Calculated properties

| compound | system | theory | remark | initial-state O 1s binding-energy shift (relative to its element's mean in the defect-free film) [eV] | initial-state O 1s binding-energy shift (relative to the same atom without the defect) [eV] |
|---|---|---|---|---|---|
| a-InGaZnO4 at a low density of 5.24 g/cm³ | O atom (bonded to 2 Ga and 1 Zn; 3.48 Å from the defect) at interstitial H (charge +1; as a hydroxyl; nearest metals Ga at 2.4 Å, Zn at 2.5 Å, Ga at 2.7 Å, Ga at 3.4 Å and Zn at 3.5 Å) | r²SCAN | not checked against measurements; a learned potential made the glass; without the cell's charged background, about 0.2 eV higher per unit of positive charge; with the core hole its sign may differ | 0.13 | 0.21 |